With DFT-r2SCAN, we obtain for AgCuIn$_2$ (Pmm2, #25) a volume per atom of 19 Å³/atom.